DFT results

According to HSE06 on r2SCAN geometries, an In atom (neighbours O at 2.08, 2.09, 2.21 and 2.31 Å; H at 1.80 Å; nearest metal Zn at 3.15 Å; 1.8 Å from the defect) at an O vacancy holding one H (charge +1; as H on metal; the missing O was bonded to 2 In and 2 Zn; nearest metals In at 2.2 Å, Zn at 2.3 Å, Zn at 3.2 Å, In at 3.3 Å and Ga at 3.5 Å) in amorphous InGaZnO4 with a low mass density of 5.24 g cm⁻³ (remark: such values missed their lab check, which had only other elements; a learned potential made the glass; includes a lasting rearrangement of the glass) has a ¹¹⁵In quadrupole coupling C_Q (eQV_zz/h) of -333 MHz and a quadrupolar asymmetry of 0.41.